{"formula": "CdInAsS", "sg": "R3m", "xc": "r²SCAN+rVV10", "enthalpy of formation [eV/atom]": -0.55}
{"formula": "YB3O6", "sg": "C2", "xc": "r2SCAN", "enthalpy of formation [eV/atom]": -2.93}